First-principles data

1. low quartz (SiO2), Tc(Si), spin state with total moment 2 μB for defect charge +1 and 1 μB for defect charge 0: r2SCAN meta-GGA (remark: the spin is unsure; such values missed their lab check) emission FWHM at 0 K for electron capture in charge state +1 0.55 eV, emission FWHM at 0 K for hole capture in charge state 0 0.58 eV
2. monoclinic HfO2 (P21/c), Ti(Hf)–F(O) pair, at the O site with 3 Hf neighbors (average distance 2.08 Å), spin moment 1 μB in the 0 charge state and 2 μB in the -1 charge state: r2SCAN meta-GGA (remark: the host also self-traps holes; such values missed their lab check) emission FWHM at 0 K for hole capture in charge state -1 0.53 eV